O vacancy with added 2 H near the interface of amorphous Al2O3 on ZnO(11-20), 0.5 Å into the ZnO from interface 1 / r2SCAN (remark: one site in one model; the passivant doesn't stay bonded at the defect; a nearby site is lower; a lower state of another sort isn't counted; not checked against measurements) / binding energy (positive if bound) relative to 2 separate atoms of interstitial H 5.5 Å into the ZnO (Fermi level at the VBM of ZnO) 1.33 eV